Computed values

## Sc4ZrFe5 (P4/mmm, #123), at p = 6 GPa
PBEsol+DMFT results
largest lasting moment of a d shell in the paramagnet: 1.093 μB
largest instantaneous moment of a d shell: 1.982 μB
mass enhancement of the quasiparticles: 1.868

## HfTi2CrC4 (C2/m)
DFT (PBEsol) results
density of states within about 0.2 eV of the Fermi level: 0.434 states/eV per atom
spin polarisation near the Fermi level: 39.36 %
largest spin moment on one atom: 1.093 μB